Calculated properties

hybrid DFT (HSE06) gives CaPdPO6 (P312) a cell volume per atom of 11.4 Å^3/atom.